Crystal & Space group & Case & Functional & Specific surface energy [J m-2] \\
\hline
La4AgAl & P4/mmm, No. 123 & (110) face, film thickness 5.4 Å & DFT-PBEsol & 0.83 \\